formula  symmetry  case  method  remark  result
PO2F (phosphenic fluoride)  P2_12_12_1  n-type carriers  HSE06 with spin–orbit coupling  -  thermoelectric power at 300 K and a carrier density of 1e+18 cm⁻³ -422 μV K⁻¹; thermoelectric power at 300 K and a carrier density of 1e+19 cm⁻³ -230 μV K⁻¹; thermoelectric power at 300 K and a carrier density of 1e+20 cm⁻³ -78 μV K⁻¹
Y2Ga3Si  Pmm2  -  r2SCAN  -  (1/ρ)(dρ/dT) at 300 K 0.35 % per K; resistivity ρ at T = 77 K 6.6 μΩ-cm; 300 K resistivity of a 8 nm line along the most conductive of the three axes 42 μΩ-cm; current-weighted average electron MFP ⟨ℓ⟩ at 300 K 6.1 nm; Drude scattering time τ at 300 K 8.5 fs; electronic thermal conductivity from the Wiedemann–Franz law at 300 K 21 W m-1 K-1
CaMoF5  C2/c  -  r2SCAN+U  without LO-TO splitting  highest-frequency Γ mode without LO–TO splitting 602 cm^-1
BiSnBS4  P2_1  -  r2SCAN with spin–orbit coupling  -  Seebeck coefficient at zero doping and 900 K with 1/τ(E) ∝ DOS(E) 619 μV K⁻¹
Cs2AgNbS4  Fddd  -  r2SCAN+rVV10  -  square root of the per-axis mean-square displacement (MSD) of Cs at 0 K 0.053 angstrom; square root of the per-axis mean-square displacement (MSD) of Ag at 0 K 0.053 angstrom; square root of the per-axis mean-square displacement (MSD) of Nb at 0 K 0.041 angstrom; square root of the per-axis mean-square displacement (MSD) of S at 0 K 0.061 angstrom
K2WCl6 (potassium hexachlorotungstate(IV))  C2/m  -  HSE06  -  ε∞ 3.07; refractive index n 1.75; birefringence Δn 0.027; R (below Eg) 0.075; electronic contribution to the polarizability 22.9 Å³ per formula unit
Ba2OSe  P4/nmm  hole transport  HSE06 with spin–orbit coupling  -  thermoelectric power at 900 K and a carrier density of 1e+18 cm⁻³ 767 μV K⁻¹; thermoelectric power at 900 K and a carrier density of 1e+19 cm⁻³ 569 μV K⁻¹; thermoelectric power at 900 K and a carrier density of 1e+20 cm⁻³ 372 μV K⁻¹; thermoelectric power at 900 K and a carrier density of 1e+21 cm⁻³ 186 μV K⁻¹
YCrTiO5  Pbam  -  r2SCAN+U  -  mean on-site interatomic force constant (IFC) for Y 181 N/m; mean on-site interatomic force constant (IFC) for Cr 399 N/m; mean on-site interatomic force constant (IFC) for Ti 454 N/m; mean on-site interatomic force constant (IFC) for O 222 N/m
Pb2GdAl3O8  Pn-3m  -  r2SCAN and HSE06  -  strongest infrared line wavenumber 330 cm^-1; IR intensity of the most intense mode 4501 km/mol; total intensity of the IR-active modes 9714 km/mol; highest longitudinal-optic (LO) polar mode frequency 953 cm^-1
Ba4La2RuSbO12  C2/m  -  r2SCAN and HSE06  -  εs 25.1
D019 Co3Pt  -  -  r2SCAN  -  average vibrational frequency of the cobalt atoms 210 cm^-1; average vibrational frequency of the platinum atoms 127 cm^-1
BaTb2O4  Pnma  at 600 K  r2SCAN  -  heat-carrier mean free path (median) 16 nm; thermal-conductivity-weighted median phonon group velocity 2.5 km s⁻¹; median heat-carrier lifetime 5.8 ps